{"formula": "zinc-blende GaN", "sg": "F-43m", "case": "(110) surface, 6.4 Å film", "xc": "DFT (PBE)", "electron affinity [eV]": 4.14, "experimental value": "GaN (P63mc): electron affinity 4.1 eV (n-type)"}
{"formula": "rutile-type Br2Ca", "case": "(001) slab, 8.8 Å thick film", "xc": "SCAN", "electron affinity [eV]": 1.99}
{"formula": "orthorhombic Cd3SSe2", "sg": "Imm2, no. 44", "case": "(010) slab, 19.1 Å thick film", "xc": "DFT (r2SCAN)", "electron affinity [eV]": 4.54}
{"formula": "α-GaHO2", "case": "(010) slab, 6.0 Å thick film", "xc": "DFT (PBE)", "electron affinity [eV]": 4.34}
{"formula": "monoclinic AlN3ScY", "sg": "C2/m, no. 12", "case": "(100) slab, 14.4 Å thick film", "xc": "DFT (PBE)", "electron affinity [eV]": 2.39}
{"formula": "monoclinic BaHfLa2O6", "sg": "P2_1/c, no. 14", "case": "(001) slab, 17.4 Å thick film", "xc": "DFT (PBEsol)", "electron affinity [eV]": 1.13}
{"formula": "β-BH4Na", "sg": "P4_2/nmc, no. 137", "case": "(001) slab, 8.7 Å thick film", "xc": "DFT (PBEsol)", "electron affinity [eV]": 0.93}
{"formula": "monoclinic SSeW", "sg": "C2/m, no. 12", "case": "freestanding sheet, thickness of 3 layers", "xc": "HSE06@PBE", "electron affinity [eV]": 3.48}
{"formula": "rhombohedral Al2O3", "sg": "R-3, no. 148", "case": "(11-20) slab, 4.8 Å thick film", "xc": "HSE06@PBE", "electron affinity [eV]": 3.14, "experimental value": "Al2O3 (amorphous): electron affinity 3 eV"}
{"formula": "rhombohedral CdF4Sr", "sg": "R-3m, no. 166", "case": "(11-20) slab, 7.9 Å thick film", "xc": "DFT-LDA", "electron affinity [eV]": 3.09}
{"formula": "monoclinic Ga8SSe7", "sg": "Cm, no. 8", "case": "freestanding sheet, thickness of 2 layers", "xc": "HSE06@PBE", "remark": "doubtful", "electron affinity [eV]": 3.60}
{"formula": "cinnabar-type HgTe", "case": "(10-10) slab, 13.7 Å thick film", "xc": "DFT (PBE)", "electron affinity [eV]": 4.10, "experimental value": "HgTe (F-43m): electron affinity 5.5 eV"}
{"formula": "orthorhombic S2Zr", "sg": "Pca2_1, no. 29", "case": "(100) slab, 9.6 Å thick film", "xc": "DFT-LDA", "electron affinity [eV]": 3.41}
{"formula": "HfTiO4", "sg": "P-421m", "case": "(001) surface, 6.2 Å film", "xc": "DFT (PBEsol)", "electron affinity [eV]": 3.92}
{"formula": "monoclinic MoTe4W", "sg": "Cm, no. 8", "case": "freestanding sheet, thickness of 2 layers", "xc": "RPBE", "remark": "doubtful", "electron affinity [eV]": 3.57}
{"formula": "Janus SSeSn", "case": "freestanding sheet, thickness of 4 layers", "xc": "HSE06@PBE", "remark": "doubtful", "electron affinity [eV]": 5.76}